Simulation summary

Crystal, Space group, System, Method, Nearest-neighbor Cu-P distance (charge state 0) [angstrom], off-centre displacement of the Cu atom at charge 0 [angstrom], Nearest-neighbor Cu-P distance (charge state -1) [angstrom], off-centre displacement of the Cu atom at charge -1 [angstrom], Nearest-neighbor Cu-P distance (charge state -2) [angstrom], off-centre displacement of the Cu atom at charge -2 [angstrom]
Ga3AlP4, P-43m, "Cu on Al's site, an ordered alloy", HSE, 2.28, 0.09, 2.30, 0.01, 2.28, 0.01